Calculated properties

(010) La3GaSi surface (space group P21/m), d_slab = 7.3 Å / HSE06 (remark: doubtful: it includes the strain energy of another functional's geometry) / surface energy 0.99 J m⁻²
MgZrZn2 (space group Fm-3m), (110) surface, 16.1 Å film / AM05 (remark: doubtful: it includes the strain energy of another functional's geometry) / surface energy 1.55 J m⁻²
Mg4PdBi (space group C2/c), (001) surface, 10.5 Å film / r2SCAN+SOC (remark: doubtful: it includes the strain energy of another functional's geometry) / surface energy 0.78 J m⁻²
(11-20) ScPo surface (space group P63/mmc), d_slab = 8.0 Å / BEEF-vdW (remark: doubtful: it includes the strain energy of another functional's geometry) / surface energy 0.39 J m⁻²
(100) Ru4Ir5 surface (space group I4/mmm), d_slab = 8.1 Å / HSE06 (remark: doubtful: it includes the strain energy of another functional's geometry) / surface energy 3.38 J m⁻²
(100) NbPd7 surface (space group I4/mmm), d_slab = 3.9 Å / HSE06 (remark: doubtful: it includes the strain energy of another functional's geometry) / surface energy 1.63 J m⁻²
(10-10) ScPt3Al2 surface (space group P63/mmc), d_slab = 11.1 Å / HSE06 (remark: doubtful: it includes the strain energy of another functional's geometry) / surface energy 2.10 J m⁻²
LaCoPdP2 (space group P4/nmm), (110) surface, 8.2 Å film / HSE06 (remark: doubtful: it includes the strain energy of another functional's geometry) / surface energy 1.38 J m⁻²
IrNi5Zn6 (space group Cmmm), (010) surface, 18.3 Å film / PBEsol / surface energy 1.83 J m⁻²
(11-20) MnFeNi2 surface (space group R3m), d_slab = 4.9 Å / HSE06 (remark: doubtful: it includes the strain energy of another functional's geometry) / surface energy 1.11 J m⁻²
(010) Sr3Al2Si2 surface (space group Immm), d_slab = 9.5 Å / PBEsol / surface energy 0.89 J m⁻²
(100) BaAuZnGa2 surface (space group I-4m2), d_slab = 4.6 Å / N12 (remark: doubtful: it includes the strain energy of another functional's geometry) / surface energy 0.73 J m⁻²
(010) Zr3Zn4In2 surface (space group C2/m), d_slab = 6.6 Å / PBEsol / surface energy 1.63 J m⁻²
(11-20) CsCrSe2 surface (space group R-3m), d_slab = 5.8 Å / MACE-MPA-0 (machine-learned potential) / surface energy 0.25 J m⁻²
(001) CoGe surface (space group Pnma), d_slab = 9.1 Å / LDA (remark: doubtful: it includes the strain energy of another functional's geometry) / surface energy 2.17 J m⁻²
Rb4SSe (space group R-3m), (11-20) surface, 8.3 Å film / r2SCAN / surface energy 0.26 J m⁻²
(010) Zn3SSe2 surface (space group Cc), d_slab = 11.8 Å / r2SCAN / surface energy 0.48 J m⁻²
(110) half-Heusler TaIrGe surface, d_slab = 8.4 Å / SG4 (remark: doubtful: it includes the strain energy of another functional's geometry) / surface energy 2.68 J m⁻²
(100) CaAuZn3 surface (space group I4mm), d_slab = 8.1 Å / HSE03 (remark: doubtful: it includes the strain energy of another functional's geometry) / surface energy 0.84 J m⁻²
(110) MoPt2Cu surface (space group P4/mmm), d_slab = 7.8 Å / r2SCAN / surface energy 2.45 J m⁻²
(11-20) KRhSe2 surface (space group R3m), d_slab = 5.7 Å / PET-OMAD-S (machine-learned potential) / surface energy 0.72 J m⁻²
Mg2Cd2Se3Te (space group R3m), (11-20) surface, 6.5 Å film / MACE-MPA-0+D3(BJ) (machine-learned potential) / surface energy 0.49 J m⁻²
(11-20) NaInSe2 surface (space group R-3m), d_slab = 9.9 Å / PBEsol+D3 (remark: doubtful: it includes the strain energy of another functional's geometry) / surface energy 0.65 J m⁻²
(100) Sr3Cu2Ga7 surface (space group C2/m), d_slab = 13.7 Å / BEEF-vdW (remark: doubtful: it includes the strain energy of another functional's geometry) / surface energy 0.67 J m⁻²
(100) MoCo2Ni surface (space group I-4m2), d_slab = 7.1 Å / PET-OMat-S (machine-learned potential) / surface energy 2.74 J m⁻²
GaAl2B2As5 (space group R3m), (11-20) surface, 3.8 Å film / rMS-RPBEl (remark: doubtful: it includes the strain energy of another functional's geometry) / surface energy 0.35 J m⁻²
(100) orthorhombic BiF3 surface, d_slab = 13.0 Å / r2SCAN+D4 / surface energy 0.64 J m⁻²
(110) Ta3Ni2 surface (space group I4/mmm), d_slab = 6.7 Å / HSE06 (remark: doubtful: it includes the strain energy of another functional's geometry) / surface energy 2.71 J m⁻²
(11-20) Sc2SeS surface (space group P63/mmc), d_slab = 5.5 Å / LDA (remark: doubtful: it includes the strain energy of another functional's geometry) / surface energy 1.29 J m⁻²
(010) W2Si surface (space group Fddd), d_slab = 6.3 Å / r2SCAN / surface energy 2.77 J m⁻²
(100) Rh5Ge3 surface (space group Pbam), d_slab = 10.8 Å / SevenNet-0 (machine-learned potential) / surface energy 1.43 J m⁻²
(111) Co3Pd surface (space group Pm-3m), d_slab = 4.1 Å / MACE-MPA-0 (machine-learned potential) / surface energy 1.77 J m⁻²